compound; system; method; remark; net spin moment (charge state -1) [μB]; length of the Ga atom's shortest bond, to O (charge state -1) [Å]; intrinsic atomic orbital (IAO) charge of the Ga atom (charge state -1) [e]
Ga_Hf point defect close to the interface of amorphous HfO2 on amorphous In3GaZn2O8; distance to interface 2 = 2.0 Å, in a-HfO2, O coordination number 7; DFT-HSE06; one site in one model; 0.00; 1.926; 1.05